Calculated properties

Co-Pd compound CoPd$_7$ [I4/mmm, no. 139] by RPBE (remark: on (114)) -> RPBE electric double-layer capacitance 16.2 μF/cm², PZC (RPBE) 0.21 V
Pd3S2 [R32] by RPBE (remark: on (10−14)) -> RPBE electric double-layer capacitance 13.2 μF/cm², PZC (RPBE) 0.42 V
super-Cmcm InSb by RPBE (remark: on (001)) -> RPBE electric double-layer capacitance 14.0 μF/cm², PZC (RPBE) -0.94 V
Ta-Ni compound Ta$_4$Ni$_{25}$ [I$\bar{4}$3m, no. 217] by RPBE (remark: on (100)) -> RPBE electric double-layer capacitance 17.1 μF/cm², PZC (RPBE) -0.10 V